Calculations on Cu6Pd5Co (Immm) with r²SCAN yield a bare plasma frequency ω_pl of 5.21 eV, an rms Fermi velocity ⟨v_F²⟩^(1/2) of 7.35 ×10⁵ m/s, a figure of merit ρ_0λ of 13.8 ×10⁻¹⁶ Ω m², a ħω_p,min of 5.05 eV, a highest plasma frequency ω_p in any direction of 5.39 eV and an electrical resistivity times electron mean free path (ρ·λ) for transport along the best axis of 13.1 ×10⁻¹⁶ Ω m². With r²SCAN, we obtain for V3Nb2P2 (C2/m) a bare plasma frequency ω_pl of 3.20 eV, an rms Fermi velocity ⟨v_F²⟩^(1/2) of 2.61 ×10⁵ m/s, a figure of merit ρ_0λ of 14.1 ×10⁻¹⁶ Ω m², a ħω_p,min of 3.03 eV, a highest plasma frequency ω_p in any direction of 3.32 eV and an electrical resistivity times electron mean free path (ρ·λ) for transport along the best axis of 13.6 ×10⁻¹⁶ Ω m². With r²SCAN, we obtain for Rh2Y7Te2 (Imm2) a bare plasma frequency ω_pl of 1.28 eV, an rms Fermi velocity ⟨v_F²⟩^(1/2) of 1.66 ×10⁵ m/s, a figure of merit ρ_0λ of 54.8 ×10⁻¹⁶ Ω m², a ħω_p,min of 0.82 eV, a highest plasma frequency ω_p in any direction of 1.84 eV and an electrical resistivity times electron mean free path (ρ·λ) for transport along the best axis of 29.7 ×10⁻¹⁶ Ω m². Calculations on La2In2Si (Cmcm) with r²SCAN yield a bare plasma frequency ω_pl of 2.80 eV, an rms Fermi velocity ⟨v_F²⟩^(1/2) of 4.54 ×10⁵ m/s, a figure of merit ρ_0λ of 30.1 ×10⁻¹⁶ Ω m², a ħω_p,min of 1.80 eV, a highest plasma frequency ω_p in any direction of 3.89 eV and an electrical resistivity times electron mean free path (ρ·λ) for transport along the best axis of 15.8 ×10⁻¹⁶ Ω m². Calculations on Pt2Rh3Co3 (Pmmm) with r²SCAN yield a bare plasma frequency ω_pl of 5.46 eV, an rms Fermi velocity ⟨v_F²⟩^(1/2) of 4.21 ×10⁵ m/s, a figure of merit ρ_0λ of 7.80 ×10⁻¹⁶ Ω m², a ħω_p,min of 5.04 eV, a highest plasma frequency ω_p in any direction of 5.89 eV and an electrical resistivity times electron mean free path (ρ·λ) for transport along the best axis of 6.93 ×10⁻¹⁶ Ω m². With r²SCAN, we obtain for Sn3AlPt4Y2 (P-4m2) a bare plasma frequency ω_pl of 4.70 eV, an rms Fermi velocity ⟨v_F²⟩^(1/2) of 5.93 ×10⁵ m/s, a figure of merit ρ_0λ of 13.9 ×10⁻¹⁶ Ω m², a ħω_p,min of 3.75 eV, a highest plasma frequency ω_p in any direction of 5.11 eV and an electrical resistivity times electron mean free path (ρ·λ) for transport along the best axis of 11.7 ×10⁻¹⁶ Ω m². Calculations on Au3Cu2V (P4/mmm) with r²SCAN yield a bare plasma frequency ω_pl of 4.92 eV, an rms Fermi velocity ⟨v_F²⟩^(1/2) of 6.03 ×10⁵ m/s, a figure of merit ρ_0λ of 13.2 ×10⁻¹⁶ Ω m², a ħω_p,min of 3.53 eV, a highest plasma frequency ω_p in any direction of 5.48 eV and an electrical resistivity times electron mean free path (ρ·λ) for transport along the best axis of 11.0 ×10⁻¹⁶ Ω m². Calculations on Al7Cr (Fm-3m) with r²SCAN yield a bare plasma frequency ω_pl of 6.49 eV, an rms Fermi velocity ⟨v_F²⟩^(1/2) of 8.24 ×10⁵ m/s, a figure of merit ρ_0λ of 10.3 ×10⁻¹⁶ Ω m² and a charge-current spin polarization P_j of -3 %.